Computed values

formula  space group  case  method  remark  result
surface step Ir(CH₃NC(CH₃)NCH₂)(CO)₂* → Ir(CO)₂* + CH₃NC(CH₃)NCH₂* on the Ir(111) surface  -  -  harmonic transition-state theory on optB88-vdW//rev-vdW-DF2  the same calculation in rev-vdW-DF2 missed its lab check on barriers  log₁₀ of the forward rate constant kf (s⁻¹) at 200 °C 9.4; log₁₀ of the forward rate constant kf (s⁻¹) at 300 °C 10.0; log₁₀ of the forward rate constant kf (s⁻¹) at 400 °C 10.3; base-10 logarithm of the per-site reverse rate constant in s⁻¹ at 300 °C and unit coverages 6.8
SiO₂ (amorphous, dried, strained and exposed Si, free OH: 1.4/nm²)  -  surface Si atom (bonded to 4 O, and to N of the adsorbate; 1.4 Å below the adsorbate-free surface's top heavy atom) beside intact adsorbed SiH3(NiPr2), coverage 0.69 per nm²  HSE06 ΔSCF on r2SCAN+rVV10 geometries  its lab check passed, but had no case like this; one small patch, and a learned potential made the glass; the surface is metastable, as it has a lower form; at best metastable, as a reacted form is lower  Si 2p3/2 core ionization energy (relative to the vacuum level of the surface with no adsorbate, calibrated using one experimental peak) 109.14 eV; Si 2p3/2 chemical shift referenced to the substrate's own Si 2p3/2 line 0.28 eV
Cu  Fm-3m  Al-F pair (Al on Cu's site and F on Cu's site), 108-site supercell, 4.35 Å apart, on lattice sites 4.37 Å apart, sharing 1 host neighbour  PBEsol on rescaled r2SCAN geometries  the same calculation in r2SCAN missed its lab check on indium's pairs in Cu and Ag  pair binding energy (positive when binding is favorable) 0.000 eV
a-InGaZnO₄ cooled at a rate of 3 × 10¹² K/s  -  Zn atom (bonded to 4 O; 3.93 Å from the defect) at an O vacancy holding two H (charge +2; as one H on metal and a hydroxyl; the missing O was bonded to 3 In and 1 Zn; nearest metals In at 2.1 Å, In at 2.1 Å, In at 2.6 Å, Zn at 2.7 Å and Ga at 3.2 Å)  r²SCAN  not checked against measurements; a learned potential made the glass; without the cell's charged background, about 0.2 eV higher per unit of positive charge; with the core hole its sign may differ  Zn 1s XPS binding energy shift (initial-state approximation) referenced to the mean of all Zn sites in the defect-free film -0.05 eV; Zn 1s binding energy shift in the initial-state approximation, relative to the same atom without the defect 0.23 eV
electron-attachment-induced fragmentation of vapor-phase CHCl into CH⁻ and neutral Cl  -  -  PBE0-D3(BJ)//ωB97X-D3(BJ)  not checked against measurements; a ground state's spin is unsure  thermochemical threshold Eth(0 K) 2.73 eV
ZnO in the NaCl (B1) structure containing 25% calcium on the metal sites  -  stress-free, one quasi-random Zn36Ca12O48 cell  r2SCAN+rVV10  -  crystal volume per cation-sublattice site 21.17 Å3
wurtzite-structure GaN containing 4.17 at.% calcium and 4.17 at.% titanium relative to total cations  -  stress-free, one quasi-random Ga44Ca2Ti2N48 cell  LDA  not checked against measurements  unit-cell dimension a 3.181 Å; cell length c 5.158 Å
indium zinc oxide (amorphous, 1 In per 3 Zn)  -  nearest metal to an H on metal at interstitial H (charge -1)  HSE06 on r2SCAN geometries  such values missed their lab check; a learned potential made the glass; some sites include a lasting rearrangement of the glass; most sites probably have a lower form  average magnitude of C_Q(⁶⁷Zn) over 15 such Zn sites 16.1 MHz; smallest magnitude of C_Q = e²qQ/h for ⁶⁷Zn among 15 sites where the species is Zn 7.7 MHz; ⁶⁷Zn C_Q magnitude (max of 15 Zn sites) 23.8 MHz; 1σ spread in the magnitude of C_Q(⁶⁷Zn) across 15 Zn sites 4.1 MHz; size of the quadrupole coupling C_Q of ⁶⁷Zn (mean over the 10 sites where it's bonded to 3 O and 1 H) 15.5 MHz; size of the quadrupole coupling C_Q of ⁶⁷Zn (mean over the 4 sites where it's bonded to 4 O and 1 H) 18.0 MHz
electron-impact dissociative attachment of PtBr(CO)₂ gas forming Pt(CO)₂ and Br⁻  -  -  CCSD(T)//ωB97X-D3(BJ)  not checked against measurements  thermochemical threshold Eth(0 K) -1.75 eV
WBr₅(a) → WBr₄(a) + Br(a) on the Si-terminated (112) face of the tetragonal polymorph of WSi₂  -  -  harmonic transition-state theory on r2SCAN+rVV10//rev-vdW-DF2  the same calculation in rev-vdW-DF2 missed its lab check on barriers; the surface itself rearranges; the barrier may be too low, as DFT didn't follow the whole path  base-10 logarithm of the per-site reverse rate constant in s⁻¹ at 300 °C and unit coverages 7.2
Y impurity replacing Zr at the 180° DW on (100) in the polar o-phase (Pca2_1) of ZrO₂  -  with the tetragonal pattern reversed and the polar layers in register, charge -1, defect at (0, 0, 0) of the non-polar parent's cell, one defect per 51 Å² of wall  r2SCAN on r2SCAN+rVV10 geometries  not checked against measurements; uncorrected for its images' field, which can attract the wall  binding energy between defect and domain wall, Eb > 0 for attraction 0.093 eV; absolute value of the defect energy difference between the two domains 0.000 eV
beta-silicon nitride  -  vacancy on the N sublattice, 6h N site, charge +1  HSE06 (partly with r2SCAN force constants) + T-matrix  not checked against measurements; the defect's scattering is probably a little low; a weak resonance can come from the cell's size; this method makes the pure crystal's conductivity far too high; a lower structure may have been missed; this charge state may not be the stable one  resonance frequency for phonon scattering 3.2 THz
gas-phase dissociation SeHEt → SeH + C2H5  -  -  B2GP-PLYP-D3(BJ)//ωB97X-D3(BJ)  not checked against measurements  0 K bond dissociation energy 2.55 eV
alpha-alumina  R3̄c, No. 167  point defect Nᵢ, charge -3, no free-carrier scattering, 1e20 defects/cm³, averaged over directions  HSE06 (partly with r2SCAN force constants) + T-matrix and Boltzmann transport  the same calculation in r2SCAN missed its lab check on dopants that give free carriers; the defect's scattering is probably a little low  lattice thermal conductivity κL at room temperature for a boundary mean free path of 20 nm 9.69 W/(m K); lattice thermal conductivity κL at room temperature for a boundary mean free path of 100 nm 14.9 W/(m K); lattice thermal conductivity κL at room temperature for a boundary mean free path of 1000 nm 22.1 W/(m K)
hexagonal Ru (ruthenium)  P6₃/mmc, No. 194  W substituting for Ru at the (101̄2) coherent twin boundary  r²SCAN  not checked against measurements  E_seg at the tighter in-plane site of the fault, negative for binding -0.003 eV; minimum segregation energy among sites near the fault, negative if attractive -0.214 eV
pristine (110) facet of W  -  ordered monolayer of the alcohol C18H38O (R-OH → RO* + ½ H2, R = octadecyl), 4.72 molecules per nm², 1 per cell  rev-vdW-DF2  this kind of calculation missed its lab check; such tilts were far too large  tilt angle of the tails relative to the surface normal 34 deg
HfO₂ (polar orthorhombic Pca2₁) doped with Sc on 12.5% of the cation sublattice and charge-balanced by vacancies on 3.12% of O sites  -  (111) film at -2% biaxial strain, one quasi-random Hf28Sc4O62 cell  LDA  not checked against measurements  unit-cell dimension a 5.107 Å; unit-cell edge b 4.959 Å; cell length c 4.994 Å
2×1-reconstructed Si(100) with both atoms of each dimer terminated by one Cl apiece  -  reaction MoO2Cl2 → MoO2Cl2(Cl)* (in which the surface's Si-Cl bond parts, with what it took from the surface in brackets), 1.18 nm² cell  optB88-vdW//r2SCAN+rVV10  not checked against measurements  reaction energy from the separated reactants to the adsorbed products -0.54 eV
the fifth transition state in the aqueous cleavage of the Si-N bond of Si(NH2)3-NHSi(NH2)3 (a cluster model of silicon nitride) by acid hydrolysis with H3O⁺  -  3 further explicit waters, etchant at 1 mol/L, associative path; at this point: H transfer  B3LYP-D4/C-PCM  -  Si–N(leaving group) distance 1.873 Å; unsigned wavenumber of the imaginary mode 999 cm-1
pristine molybdenum (110) substrate  -  C atom (bonded to H and 2 C, and to 2 Mo of the surface; one of 2 alike) of intact adsorbed (2,4-dimethylpentadienyl)(ethylcyclopentadienyl)ruthenium, coverage 0.89 per nm²  r2SCAN+rVV10  partly dissociated, with a bond stretched by over 18%  C-H bond distance 1.13 Å; shortest C–C bond length 1.49 Å; C-C bond length (max) 1.52 Å; closest C–Mo contact distance to the surface 2.27 Å; maximum bond length r_max(C–Mo_surf) 2.45 Å; height relative to the topmost heavy atom of the surface before adsorption 1.9 Å
amorphous indium gallium zinc oxide with an atomic ratio of In:Ga:Zn = 3:1:1  -  O atom (neighbours Ga at 1.83 Å (which has 3 O), In at 2.10 Å (6 O), In at 2.21 Å (5 O); 3.01 Å from the defect) at an O vacancy (charge +1; the missing O was bonded to 2 In, 1 Ga and 1 Zn; nearest metals Ga at 1.6 Å, In at 2.2 Å, In at 2.3 Å, Zn at 2.6 Å and Ga at 3.2 Å)  LAK on r2SCAN geometries  not checked against measurements; a learned potential made the glass; the structure isn't a minimum in HSE06; it may ionize in a larger cell; this form is never the stable one in HSE06  ¹⁷O a_iso -45.8 MHz; principal value of A(¹⁷O) with the smallest magnitude -36.8 MHz; intermediate-magnitude ¹⁷O A-tensor principal component -37.0 MHz; principal ¹⁷O HFCC (largest in magnitude) -63.6 MHz
orthorhombic HfAl  Cmcm, No. 63  point defect Hfᵢ  r²SCAN  not checked against measurements; its lowest form is Hf on Al's site plus Al interstitial; a lower path may exist  migration volume ΔVm along [010] -0.6 Å3; Vineyard prefactor for migration along b 29 THz; magnitude of the imaginary frequency at the saddle point along b 1.4 THz
the gas-phase reaction Si(CH3)3(N(CH3)2) + Si(OOH)(OSiH3)3 → Si(CH3)3(OOSi(OSiH3)3) + HN(CH3)2  -  second reactant: a molecular model of a hydroperoxide; surface modeled: silica  PW6B95-D3(BJ)//ωB97X-D3(BJ)  not checked against measurements  ΔHr(T = 298 K) -64.7 kJ/mol
the gas-phase ion-pair formation e⁻ + WFCl2 → WCl2⁺ + F⁻ + e⁻  -  -  PBE0-D3(BJ)//ωB97X-D3(BJ)  not checked against measurements  thermochemical threshold Eth(0 K) 10.42 eV